DFT results

Task: estimate the PBE result for MgZrBi2 (R-3m, rhombohedral).
Answer: DOS near EF (about ±0.2 eV) 0.433 states/eV per atom and Fermi velocity averaged over the Fermi surface 4.891 10⁵ m/s

Q: What does PBE give for B11 TiAg (+0.75% uniaxial strain along [100])?
A: The DOS near EF (about ±0.2 eV) is 0.435 states/eV per atom and the Fermi velocity averaged over the Fermi surface is 4.190 10⁵ m/s.

Q: What does PBE give for Sr2HfRuO6 (P4/mmm, tetragonal) (-2.4% biaxial strain in the (100) plane) (remark: doubtful)?
A: The DOS near EF (about ±0.2 eV) is 0.384 states/eV per atom, the largest single-site spin moment (m_max) is 0.456 μB and the strain energy is 17.96 meV/atom.

Q: What does LDA give for CuGaO2 (P4mm, tetragonal)?
A: The DOS near EF (about ±0.2 eV) is 0.345 states/eV per atom and the Fermi velocity averaged over the Fermi surface is 5.349 10⁵ m/s.

Task: estimate the PBEsol result for W3Mo2 (Fmmm) (-2% biaxial strain in the (001) plane).
Answer: DOS near EF (about ±0.2 eV) 0.512 states/eV per atom, strain energy 22.58 meV/atom and mean biaxial stress (tension positive) -11.83 GPa

Task: estimate the PBE result for tetragonal CuMnAs (+3% biaxial strain in the (001) plane, other dimensions held) (remark: doubtful).
Answer: DOS near EF (about ±0.2 eV) 0.288 states/eV per atom

Q: What does revPBE give for CoSe (P63/mmc, hexagonal)?
A: The DOS near EF (about ±0.2 eV) is 1.022 states/eV per atom and the Fermi velocity averaged over the Fermi surface is 3.185 10⁵ m/s.

Task: estimate the PBEsol result for CuAl (Pm-3m, cubic).
Answer: DOS near EF (about ±0.2 eV) 0.322 states/eV per atom, Fermi velocity averaged over the Fermi surface 8.946 10⁵ m/s, elastic tensor component C11 114.3 GPa, elastic tensor component C12 135.1 GPa and elastic tensor component C44 52.54 GPa

Task: estimate the LDA result for In2AsSb (P-4m2, tetragonal).
Answer: DOS near EF (about ±0.2 eV) 0.399 states/eV per atom and Fermi velocity averaged over the Fermi surface 9.708 10⁵ m/s

Q: What does PBE+D3(BJ) give for Sc2OSeTe (R3m, rhombohedral)?
A: The DOS near EF (about ±0.2 eV) is 0.157 states/eV per atom.

Q: What does PBEsol give for MnCoNiAl (P4mm) (+2.25% shear strain between [110] and [001])?
A: The DOS near EF (about ±0.2 eV) is 0.511 states/eV per atom, the spin polarisation near the Fermi level is 35.00 %, the largest single-site spin moment (m_max) is 3.026 μB, the strain energy is 2.481 meV/atom and the shear stress component is 3.064 GPa.

Q: What does PBE give for TaNbN2 (Pmm2, orthorhombic)?
A: The DOS near EF (about ±0.2 eV) is 0.058 states/eV per atom.

Q: What does LDA give for Ag3In2Sn (P4/mmm) (+2.25% uniaxial strain along [100])?
A: The DOS near EF (about ±0.2 eV) is 0.361 states/eV per atom and the stress along the uniaxial loading direction (positive for tension) is 0.701 GPa.

Task: estimate the PBEsol result for Ru3Pt (P-6m2, hexagonal) (-0.5% biaxial strain in the (0001) plane).
Answer: DOS near EF (about ±0.2 eV) 1.039 states/eV per atom, strain energy 1.451 meV/atom and mean biaxial stress (tension positive) -3.196 GPa

Q: What does LDA give for B2 CoSi?
A: The DOS near EF (about ±0.2 eV) is 0.995 states/eV per atom, the spin polarisation near the Fermi level is -34.61 % and the largest single-site spin moment (m_max) is 0.268 μB.

Task: estimate the PW91 result for TiTaNb2N4 (P4/mmm) (at 3 GPa).
Answer: DOS near EF (about ±0.2 eV) 0.446 states/eV per atom

Task: estimate the r²SCAN result for GaAlNAs (P3m1).
Answer: DOS near EF (about ±0.2 eV) 0.119 states/eV per atom

Q: What does SCAN give for GePbCSn (R3m, rhombohedral)?
A: The DOS near EF (about ±0.2 eV) is 0.191 states/eV per atom and the Fermi velocity averaged over the Fermi surface is 5.162 10⁵ m/s.

Task: estimate the r²SCAN result for Hg2SnSe2Te (I4/mmm, tetragonal) (on the lattice of Pb2SnSe2Te).
Answer: DOS near EF (about ±0.2 eV) 0.300 states/eV per atom

Q: What does PBE give for an isolated sheet of NbWTaS6?
A: The DOS near EF (about ±0.2 eV) is 0.331 states/eV per atom.

Task: estimate the rev-vdW-DF2 result for Ga2SbBr (P-6m2).
Answer: DOS near EF (about ±0.2 eV) 0.226 states/eV per atom

Task: estimate the vdW-DF-cx result for LiCu (R-3m, rhombohedral).
Answer: DOS near EF (about ±0.2 eV) 0.324 states/eV per atom and Fermi velocity averaged over the Fermi surface 9.093 10⁵ m/s

Q: What does rSCAN give for Hf2Zr2CN2 (R3m, rhombohedral) (+1.5% biaxial strain in the (0001) plane)?
A: The DOS near EF (about ±0.2 eV) is 0.442 states/eV per atom.

Task: estimate the rSCAN result for WSbS3 (P3m1, trigonal).
Answer: DOS near EF (about ±0.2 eV) 0.450 states/eV per atom

Task: estimate the r²SCAN result for CoNiSi4 (P4/mmm, tetragonal) (+1.5% uniaxial strain along [001]).
Answer: DOS near EF (about ±0.2 eV) 0.185 states/eV per atom

Q: What does PBE give for Sr2TiRuO6 (I4/m, tetragonal) (-3.6% biaxial strain in the (100) plane, other dimensions held) (remark: doubtful)?
A: The DOS near EF (about ±0.2 eV) is 0.259 states/eV per atom and the strain energy is 45.94 meV/atom.

Task: estimate the PBEsol result for Cu3Sn (P63/mmc, hexagonal) (-1% biaxial strain in the (0001) plane).
Answer: DOS near EF (about ±0.2 eV) 0.248 states/eV per atom

Q: What does optB86b-vdW give for PbBi2RuO6 (Pmm2, orthorhombic) (at 4 GPa)?
A: The DOS near EF (about ±0.2 eV) is 0.287 states/eV per atom.

Task: estimate the PBE result for Ge2SbGaTe5 (P3m1, trigonal).
Answer: DOS near EF (about ±0.2 eV) 0.288 states/eV per atom

Task: estimate the r²SCAN result for CsFe2SiAs (I4mm, tetragonal).
Answer: DOS near EF (about ±0.2 eV) 0.421 states/eV per atom, spin polarisation near the Fermi level -48.16 % and largest single-site spin moment (m_max) 1.697 μB

Task: estimate the PBE result for Co2C (Pnnm, orthorhombic) (+3.6% biaxial strain in the (001) plane).
Answer: DOS near EF (about ±0.2 eV) 1.069 states/eV per atom, strain energy 26.98 meV/atom and mean biaxial stress (tension positive) 12.13 GPa

Task: estimate the PBE result for antiperovskite La3InN.
Answer: DOS near EF (about ±0.2 eV) 0.522 states/eV per atom, arithmetic mean of the Voigt and Reuss shear moduli 42.34 GPa, Hill-averaged Young's modulus 104.7 GPa, elastic tensor component C11 127.1 GPa, elastic tensor component C12 35.58 GPa and elastic tensor component C44 40.22 GPa